First-principles data

amorphous multicomponent oxide with In, Ga and Zn cations in a mole ratio of 1:1:2, O atom (bonded to 1 In, 1 Ga and 1 Zn; 3.00 Å from the defect) at an O vacancy holding one H (charge +1; as H on metal; the missing O was bonded to 1 Ga and 2 Zn; nearest metals Zn at 1.7 Å, Zn at 1.8 Å, Ga at 2.6 Å, Zn at 3.1 Å and Ga at 3.2 Å) by LAK on r2SCAN geometries (remark: such values missed their lab check; a learned potential made the glass) → C_Q (e²qQ/h) of ¹⁷O 4.47 MHz
Ga2O3 in the amorphous phase, O atom (bonded to 3 Ga; 3.72 Å from the defect) at interstitial H (charge -1; as a hydroxyl; nearest metals Ga at 2.6 Å, Ga at 2.6 Å, Ga at 2.8 Å, Ga at 2.9 Å and Ga at 3.1 Å) by HSE06 on r2SCAN geometries (remark: such values missed their lab check; a learned potential made the glass; metals trap two of the electrons, and in HSE06 such forms are almost never as stable as charge +1; includes a lasting rearrangement of the glass) → C_Q (e²qQ/h) of ¹⁷O 6.40 MHz
InGaZnO4 in the amorphous phase, O atom (bonded to 3 In and 1 Zn; 2.94 Å from the defect) at interstitial H (charge +1; as a hydroxyl; nearest metals Ga at 2.3 Å, Zn at 2.5 Å, Zn at 2.5 Å, In at 2.6 Å and Zn at 2.7 Å) by LAK on r2SCAN geometries (remark: such values missed their lab check; a learned potential made the glass) → C_Q (e²qQ/h) of ¹⁷O 3.03 MHz
In2O3 in the amorphous phase, O atom (bonded to 3 In; 3.24 Å from the defect) at an O vacancy holding two H (charge 0; as two H on metals; the missing O was bonded to 4 In; nearest metals In at 2.0 Å, In at 2.1 Å, In at 2.9 Å, In at 3.2 Å and In at 3.6 Å) by r2SCAN (remark: such values missed their lab check; a learned potential made the glass; the structure isn't a minimum in HSE06) → C_Q (e²qQ/h) of ¹⁷O 5.71 MHz, ηQ 0.57
amorphous InZnO_x (In/Zn = 1/3), O atom (bonded to 3 In and 1 Zn; 2.93 Å from the defect) at an O vacancy holding one H (charge +1; as H on metal; the missing O was bonded to 2 In and 2 Zn; nearest metals In at 2.1 Å, Zn at 2.2 Å, In at 2.5 Å, Zn at 2.7 Å and Zn at 2.7 Å) by HSE06 on r2SCAN geometries (remark: such values missed their lab check; a learned potential made the glass) → C_Q (e²qQ/h) of ¹⁷O 4.03 MHz
amorphous multicomponent oxide with In, Ga and Zn cations in a mole ratio of 10:1:1, O atom (bonded to 3 In; 3.75 Å from the defect) at interstitial H (charge -1; as a hydroxyl; nearest metals Ga at 2.4 Å, In at 2.8 Å, In at 3.0 Å, In at 3.1 Å and In at 3.1 Å) by LAK on r2SCAN geometries (remark: such values missed their lab check; a learned potential made the glass; metals trap two of the electrons, and in HSE06 such forms are almost never as stable as charge +1; includes a lasting rearrangement of the glass) → C_Q (e²qQ/h) of ¹⁷O 4.59 MHz
amorphous multicomponent oxide with In, Ga and Zn cations in a mole ratio of 3:1:2, O atom (bonded to 2 In and 1 Ga; 3.34 Å from the defect) at an O vacancy holding one H (charge -1; as H on metal; the missing O was bonded to 2 In and 2 Zn; nearest metals In at 1.3 Å, In at 1.7 Å, In at 2.8 Å, Zn at 3.8 Å and Ga at 3.8 Å) by r2SCAN (remark: such values missed their lab check; a learned potential made the glass; metals trap two of the electrons, and in HSE06 such forms are almost never as stable as charge +1) → C_Q (e²qQ/h) of ¹⁷O 4.93 MHz, ηQ 0.57
amorphous multicomponent oxide with In, Ga and Zn cations in a mole ratio of 2:1:1, O atom (bonded to 2 In and 1 Ga at 1.87 to 2.17 Å) (the lower in coupling of 2 such), melt-quench model no. 7, without defects by r2SCAN with semicore states (remark: such values missed their lab check; a learned potential made the glass) → C_Q (e²qQ/h) of ¹⁷O 4.05 MHz